Calculated properties

crystal  space group  system  functional  phonon-limited resistivity at 300 K [μΩ cm]
Ti2NbAl5  Pmmm  -  DFT-r2SCAN  13.8
La3SnO  Pm-3m  -  DFT-r2SCAN  42.4
ZnYScAl  F-43m  -  DFT-PBEsol  30.6
Ti4RhAg  P4/mmm  -  DFT-r2SCAN  24.7
Ba2MgAl7  P-4m2  with the lattice vectors of Ba2ZnAl7  DFT-PBEsol  23.5
Ta3Mo3Ge2Si  P-62m  -  DFT-PBEsol  56.1
Au4Zn  I4/mmm  -  DFT-PBEsol  5.6
YHf2  R-3m  -  DFT-r2SCAN  82.9
Ti3MoRu2  Cmmm  -  DFT-r2SCAN  15.8
Zr2Hf3Ir  R-3m  with the lattice vectors of Zr2Ti3Ir  DFT-r2SCAN  36.2
Mo3Al5  Cmmm  -  DFT-PBEsol  45.1
ZrIr2In  I4/mmm  -  DFT-PBEsol  8.4
Y2ZrN3  P-3m1  -  DFT-PBEsol  18.0
Zr2ZnN  R-3m  -  DFT-PBEsol  43.0
RuNiZnGa  F-43m  -  DFT-PBEsol  5.3
WMoRuCo  Pmm2  -  DFT-PBEsol  28.4